First-principles data

mBEEF predicts that Nb2MoWO10 (P-4m2, tetragonal) (remark: doubtful: it includes the strain energy of another functional's geometry) has a heat of formation of -2.5 eV/atom.
PBEsol predicts that KRb5Ag2Br4 (C2/m) has a heat of formation of -1.1 eV/atom.
PBEsol predicts that BaPdPt2O6 (Cmmm) has a heat of formation of -1.0 eV/atom.
MACE-MPA-0 (machine-learned potential) predicts that Ga2ScAl3N4P2 (Cm) has a heat of formation of -0.7 eV/atom.
SevenNet-l3i5 (machine-learned potential) gives LaNi4Co (Cmmm, orthorhombic) a heat of formation of -0.2 eV/atom. As measured, LaNi4Co (CaCu5 type, P6/mmm) has a formation enthalpy of -147.3 kJ/mol, or -0.2544 eV/atom (298 K).
rMS-RPBEl predicts that Fe3TlGe2 (P6/mmm, hexagonal) (remark: not the ground state; doubtful: it includes the strain energy of another functional's geometry) has a heat of formation of 0.0 eV/atom.
r2SCAN predicts that LiLa2AuO2Te2 (P-4m2) has a heat of formation of -2.3 eV/atom.
PET-OMat-S (machine-learned potential) gives NaSr2Fe2N3 (Cc, monoclinic) a heat of formation of -0.5 eV/atom.
r2SCAN predicts that Ga3O (P6_322, hexagonal) has a heat of formation of -0.3 eV/atom.
optPBE-vdW gives Ca2LaPt2PdGa3 (Amm2, orthorhombic) (remark: doubtful: it relaxed to a cell whose proportions differ from the given one's by over 8%) a heat of formation of -0.9 eV/atom.
HSE06 predicts that MgZnSSe (R3m, rhombohedral) has a heat of formation of -1.2 eV/atom.
LDA gives ReNb2S3Se3 (P3m1, trigonal) (remark: doubtful: it includes the strain energy of another functional's geometry) a heat of formation of -0.7 eV/atom.
r²SCAN+SOC predicts that Ag7AuGa2Sb (Cm, monoclinic) (remark: doubtful: it includes the strain energy of another functional's geometry) has a heat of formation of 0.0 eV/atom.
SevenNet-0 (machine-learned potential) predicts that Co3Ru (P-6m2, hexagonal) has a heat of formation of 0.1 eV/atom.
PBEsol gives Au6Cu2Zn (Fmmm) a heat of formation of -0.1 eV/atom.
PBEsol gives SnCd3SeTe3 (Amm2, orthorhombic) a heat of formation of -0.3 eV/atom.
MACE-MPA-0 (machine-learned potential) predicts that CsMnFeCl6 (P312, trigonal) (remark: not the ground state) has a heat of formation of -1.3 eV/atom.
SevenNet-l3i5 (machine-learned potential) gives BaCuPO4 (I-4, tetragonal) a heat of formation of -2.1 eV/atom.
PBEsol predicts that HfCo4Zn2Ge (P4/mmm, tetragonal) has a heat of formation of -0.3 eV/atom.
RPA@r²SCAN predicts that ZrPd2Ga (Fm-3m, cubic) (remark: doubtful: it includes the strain energy of another functional's geometry) has a heat of formation of -0.8 eV/atom.
SevenNet-0 (machine-learned potential) gives Ba2SrZr3O9 (Pmm2, orthorhombic) a heat of formation of -3.3 eV/atom.
r²SCAN+rVV10 predicts that CoTeCl (C2/m) has a heat of formation of -0.5 eV/atom.
SevenNet-l3i5 (machine-learned potential) gives TaAu6Ag (C2/m, monoclinic) a heat of formation of 0.0 eV/atom.
r²SCAN+rVV10 predicts that TiZrVS6 (P3m1) (remark: doubtful: it includes the strain energy of another functional's geometry) has a heat of formation of -1.5 eV/atom.
LDA gives Cs2O (Pnma) (remark: doubtful: it includes the strain energy of another functional's geometry) a heat of formation of -1.2 eV/atom. Experimentally, Cs2O (anti-CdCl2 type, R-3m) has a formation enthalpy of -346 kJ/mol.
HSE06 gives LuIrAl (P-62m, hexagonal) (remark: doubtful: it includes the strain energy of another functional's geometry) a heat of formation of -1.0 eV/atom.
r2SCAN predicts that LuS2 (P21/c) (remark: doubtful: it includes the strain energy of another functional's geometry) has a heat of formation of -1.9 eV/atom.
r2SCAN predicts that CaNi2Ga (P63/mmc) has a heat of formation of -0.4 eV/atom.
r²SCAN+D3(BJ) predicts that SbS2 (C2/m) has a heat of formation of -0.3 eV/atom.
LDA predicts that Sc6MnZnN2 (R32, rhombohedral) (remark: doubtful: it includes the strain energy of another functional's geometry) has a heat of formation of -0.9 eV/atom.
PBEsol+D3(BJ) gives CsS3F (R3m, rhombohedral) (remark: doubtful: it includes the strain energy of another functional's geometry) a heat of formation of -0.7 eV/atom.
PBEsol gives Au2CuBi (P4/mmm, tetragonal) a heat of formation of 0.0 eV/atom.